Computed values

Within r2SCAN meta-GGA, Sc₅TaC₄ in No. 12 is found to have an imaginary part of the interband dielectric function at 0.5 eV of 33, an imaginary part of the interband dielectric function at 0.75 eV of 26, an imaginary part of the interband dielectric function at 1 eV of 19, an imaginary part of the interband dielectric function at 1.25 eV of 19, an imaginary part of the interband dielectric function at 1.5 eV of 21 and an imaginary part of the interband dielectric function at 2 eV of 14.

Within r2SCAN meta-GGA, La₃Ag₉Ga₂ in No. 71 is found to have an imaginary part of the interband dielectric function at 3 eV of 6.5 and an imaginary part of the interband dielectric function at 5 eV of 6.4.

Within r2SCAN meta-GGA, TaFeB₄ in No. 191 is found to have an imaginary part of the interband dielectric function at 3 eV of 18 and an imaginary part of the interband dielectric function at 5 eV of 8.5.

Zr₄MoPd₃ in No. 123 was studied in r2SCAN meta-GGA, where its imaginary part of the interband dielectric function at 0.5 eV equals 99, its imaginary part of the interband dielectric function at 0.75 eV equals 49, its imaginary part of the interband dielectric function at 1 eV equals 37, its imaginary part of the interband dielectric function at 1.25 eV equals 28, its imaginary part of the interband dielectric function at 1.5 eV equals 24 and its imaginary part of the interband dielectric function at 2 eV equals 15.

Ca₃Zn₄Al₂ in No. 12 was studied in r2SCAN meta-GGA, where its imaginary part of the interband dielectric function at 3 eV equals 6.2 and its imaginary part of the interband dielectric function at 5 eV equals 4.6.

Ta₂NbAl₂ in No. 127 was studied in r2SCAN meta-GGA, where its imaginary part of the interband dielectric function at 0.5 eV equals 48, its imaginary part of the interband dielectric function at 0.75 eV equals 42, its imaginary part of the interband dielectric function at 1 eV equals 31, its imaginary part of the interband dielectric function at 1.25 eV equals 27, its imaginary part of the interband dielectric function at 1.5 eV equals 23 and its imaginary part of the interband dielectric function at 2 eV equals 17.

Na₃CmF₈ in No. 139 was studied in r2SCAN meta-GGA, where its imaginary part of the interband dielectric function at 0.5 eV equals 0.55, its imaginary part of the interband dielectric function at 0.75 eV equals 2.8, its imaginary part of the interband dielectric function at 1 eV equals 2.7, its imaginary part of the interband dielectric function at 1.25 eV equals 1.3, its imaginary part of the interband dielectric function at 1.5 eV equals 0.79 and its imaginary part of the interband dielectric function at 2 eV equals 0.82.

Within r2SCAN meta-GGA, Zr₅Ge₃B in No. 193 is found to have an imaginary part of the interband dielectric function at 0.5 eV of 59, an imaginary part of the interband dielectric function at 0.75 eV of 21, an imaginary part of the interband dielectric function at 1 eV of 19, an imaginary part of the interband dielectric function at 1.25 eV of 19, an imaginary part of the interband dielectric function at 1.5 eV of 15 and an imaginary part of the interband dielectric function at 2 eV of 19.

Ca₅LaMg₆ in No. 71 was studied in r2SCAN meta-GGA, where its imaginary part of the interband dielectric function at 0.5 eV equals 75, its imaginary part of the interband dielectric function at 0.75 eV equals 32, its imaginary part of the interband dielectric function at 1 eV equals 19, its imaginary part of the interband dielectric function at 1.25 eV equals 14, its imaginary part of the interband dielectric function at 1.5 eV equals 13 and its imaginary part of the interband dielectric function at 2 eV equals 11.

Within r2SCAN+rVV10, AuTe2Se in C2/m is found to have an imaginary part of the interband dielectric function at 0.5 eV of 89, an imaginary part of the interband dielectric function at 0.75 eV of 58, an imaginary part of the interband dielectric function at 1 eV of 54, an imaginary part of the interband dielectric function at 1.25 eV of 52, an imaginary part of the interband dielectric function at 1.5 eV of 33 and an imaginary part of the interband dielectric function at 2 eV of 17.

Within r2SCAN meta-GGA, Y₃RhIr₂Zn₂In in No. 38 is found to have an imaginary part of the interband dielectric function at 3 eV of 15 and an imaginary part of the interband dielectric function at 5 eV of 7.2.

Within r2SCAN meta-GGA, Zn₃Ga in No. 221 is found to have an imaginary part of the interband dielectric function at 0.5 eV of 81, an imaginary part of the interband dielectric function at 0.75 eV of 46, an imaginary part of the interband dielectric function at 1 eV of 31, an imaginary part of the interband dielectric function at 1.25 eV of 14, an imaginary part of the interband dielectric function at 1.5 eV of 8.8 and an imaginary part of the interband dielectric function at 2 eV of 15.